Calculations on Pbcn W2C(010) on Pca21 ZrO2(110) with r2SCAN+rVV10 yield a shortest distance across of 2.02 Å and an interface dipole of 1.95 eV.

Calculations on rhombohedral KSmS2(0001)/monoclinic V2O5(001) with r2SCAN+rVV10 yield a work of separation of 0.60 J/m², a shortest distance across of 2.60 Å and an interface dipole of -4.93 eV.

Calculations on ReSi3 deposited on a-HfSiO4 with r2SCAN with HSE06 band edges (remark: a learned potential made the glass; doubtful) yield a hole barrier of 4.544 eV.

Calculations on ZnTe(110) contacted by NiAl with r2SCAN yield an interface energy of 1.38 J/m².

With r2SCAN+rVV10, we obtain for cubic MnS(100)/cubic LaN(100) a work of separation of 1.37 J/m², a shortest distance across of 2.32 Å and an interface dipole of 2.28 eV.

Calculations on cubic ScAl3(100)/monoclinic Al2O3(100) with r2SCAN+rVV10 with HSE06 band edges (remark: this method failed a lab check: a barrier's change between two metals on one substrate) yield an electron barrier of 1.88 eV and a hole barrier of 4.76 eV.

Calculations on MoN-terminated MoN(11−20) covered by Rh(001) with r2SCAN+rVV10 yield a work of separation of 4.34 J/m², a work of adhesion (at most twice the metal's surface energy) of 4.34 J/m², a contact angle of 66 degrees and a spacing of 1.91 Å.

With r2SCAN, we obtain for CdSe(10-10) contacted by Lu an interface energy of -2.72 J/m².

With r2SCAN+rVV10, we obtain for orthorhombic Si2N2O(100)/α-Al(111) (remark: an idealized interface; this method failed its lab check) an inverse interface capacitance with frozen ions of -2.2 m²/F and an added equivalent oxide thickness with frozen ions of -0.7 Å.

With r2SCAN+rVV10, we obtain for monolayer TiS3 contacted by Cr(100) (remark: the sheet didn't stay whole) a unrelaxed work of separation of 6.662 J/m², a spacing of 1.423 Å, a work function of the contact of 4.156 eV and a change of vacuum level on adding the sheet of 0.741 eV.

With r2SCAN+rVV10, we obtain for rhombohedral CsICl2(11-20)/SiO2(100) [P41212] a shortest distance across of 1.99 Å.

With r2SCAN, we obtain for crystalline HfMoC2 deposited on a-ZrO2, interfacial oxygen 7 nm⁻² (remark: a learned potential made the glass; this method failed its lab check) an effective work function of 3.898 eV.

Calculations on cubic NbN(100)/thortveitite-type Lu2Si2O7(110) with r2SCAN+rVV10 yield a shortest distance across of 2.15 Å and an interface dipole of -0.37 eV.

With r2SCAN+rVV10 with HSE06 band edges, we obtain for Ga(010) on ZrO2(111) (baddeleyite structure) an electron barrier of 1.30 eV.

With r2SCAN+rVV10, we obtain for cubic PdCu3(100)/cubic CaO(100) a shortest distance across of 2.04 Å and an interface dipole of 2.20 eV.

With r2SCAN+rVV10, we obtain for Cc Ga2S3(010) on Fd-3m Si(100) a shortest distance across of 2.19 Å and an interface dipole of 0.62 eV.

With r2SCAN+rVV10 with HSE06 band edges, we obtain for cubic CsH(100)/rhombohedral SrZrN2(10-14) a valence offset (film less substrate) of -1.58 eV and a conduction offset (film less substrate) of 0.49 eV.

Calculations on crystalline AgTi on amorphous HfSiO4 with 7 O/nm² between them with r2SCAN (remark: a learned potential made the glass) yield a work function of the parted electrode of 4.397 eV and a unrelaxed work of separation of 2.543 J/m².

With HSE06 + spin-orbit coupling, we obtain for Zn0.25Cd0.5Mg0.25Te/Hg0.625Zn0.375Te on Cd0.375Mg0.625Te(110) an electron barrier from the first layer into the second of -0.885 eV, a hole barrier from the first layer into the second of -0.472 eV, a calculated first layer's gap of 1.638 eV and a calculated second layer's gap of 0.281 eV.

With r2SCAN+rVV10, we obtain for Fm-3m Co(100) on P-3m1 Hf2N2S(01-11) a shortest distance across of 2.00 Å and an interface dipole of 0.23 eV.

With r2SCAN+rVV10, we obtain for hexagonal Hf(0001)/orthorhombic SrV2O6(001) (remark: this method failed a lab check: work of separation) a work of separation of 3.40 J/m².

With r2SCAN+rVV10, we obtain for perovskite GdScO3(001)/cubic La2O3(110) a work of separation of 1.41 J/m², a shortest distance across of 2.09 Å and an interface dipole of 1.37 eV.

Calculations on Immm LiC(101) on R-3m NaErS2(10-14) with r2SCAN+rVV10 with HSE06 band edges (remark: 4f levels left out) yield a valence offset (film less substrate) of -1.50 eV and a conduction offset (film less substrate) of 0.00 eV.

Calculations on Fm-3m PrH2(111) on I4/mcm Ta2Ni(211) with r2SCAN+rVV10 yield a work of separation of 2.48 J/m², a shortest distance across of 1.65 Å and a contact potential of -1.58 eV.